Li2MgMn3O6 (C2/m)
functional: DFT-r2SCAN
E_f: -2.2 eV per atom

PbV3O10P (P1, No. 1)
functional: r2SCAN+U
E_f: -2.3 eV per atom

Rb2CoI4 (I-42m)
functional: r2SCAN+U+rVV10
E_f: -1.1 eV per atom

CsC7P (C2/m, No. 12)
functional: r2SCAN+rVV10
E_f: 0.0 eV per atom

TaCsOF4 (P4/m, No. 83)
functional: r2SCAN+rVV10
E_f: -3.4 eV per atom

Ba2CdAs2 (Cmc21)
functional: r2SCAN+rVV10
E_f: -1.2 eV per atom

U2BC (P2_1/m, No. 11), ISPIN = 1
functional: DFT-r2SCAN
E_f: -0.2 eV per atom

Ga3CuNd (I4mm, No. 107)
functional: DFT-PBEsol
E_f: -0.6 eV per atom

Fe2Tl7O2Cl8 (I4/mmm, No. 139)
functional: DFT-r2SCAN
E_f: -1.2 eV per atom

Na2MnSiO4 (sodium manganese silicate) (Pc, No. 7)
functional: r2SCAN+U
E_f: -2.5 eV per atom

Be4Ni2MnTi (I4/mmm, No. 139)
functional: r2SCAN+rVV10
E_f: -0.3 eV per atom

KHgP (P63/mmc)
functional: DFT-PBE
E_f: -0.3 eV per atom

TeO2F2 (R-3c, No. 167)
functional: DFT-r2SCAN
E_f: -1.5 eV per atom

AgBaAs (P-6m2, No. 187)
functional: DFT-HSE06
E_f: -0.9 eV per atom

Th(TeO3)2 (thorium tellurite) (P2_1/c, No. 14)
functional: PBE0
E_f: -2.0 eV per atom

A15 V3As (Pm-3n, No. 223)
functional: DFT-r2SCAN
E_f: -0.5 eV per atom